Computed values

orthorhombic Sr₃Ca₃RhPd₂(010) in No. 62 | DFT-r2SCAN | E_vac − EF 2.70 eV
hexagonal LaNi₂Al₃(11-21) in No. 191, NM calculation | DFT-r2SCAN | E_vac − EF 3.69 eV
monoclinic Pd₅S₂(100) in No. 15 | RPBE | E_vac − EF 5.04 eV
Sc2NiRu in Fm-3m, (331) surface | DFT-r2SCAN | E_vac − EF 3.70 eV
LaIr in Cmcm, (010) surface | r2SCAN+rVV10 | E_vac − EF 2.81 eV
CoOsSiP7 in Pc, (010) surface, no spin | DFT-r2SCAN | E_vac − EF 5.20 eV
cubic NdNi₄In(100) in No. 216, NM calculation | DFT-r2SCAN | E_vac − EF 2.99 eV
Ba₂FeWO₆ double perovskite(110) in No. 225 | DFT-r2SCAN | E_vac − EF 3.47 eV
tetragonal Zr₃Ru₄Bi(001) in No. 123 | r2SCAN+rVV10 | E_vac − EF 3.47 eV
orthorhombic Sr₃CuZn₂Si₃(011) in No. 63 | DFT (LDA) | E_vac − EF 3.60 eV
nickeline (NiAs), (11-20) face, NM calculation | DFT-r2SCAN | E_vac − EF 4.96 eV
rhombohedral W₃Te₄(01-12) in No. 148 | r2SCAN+rVV10 | E_vac − EF 5.13 eV